First-principles data

one He atom on free-standing graphene with a trivacancy (TS geometry for crossing the membrane) was studied in r²SCAN+rVV10, where its sheet deformation energy equals 0.13 eV.

Within r²SCAN+rVV10, one niobium atom on an unsupported, defect-free monolayer of 1T-PtS2 (saddle-point geometry for through-sheet diffusion) is found to have a deformation energy of the sheet of 7.57 eV.

one Zn atom on free-standing monolayer 1H-MoSe2 with O in place of one Se of the upper face (at the transition state for passing through) was studied in r²SCAN+rVV10, where its deformation energy of the sheet equals 5.02 eV.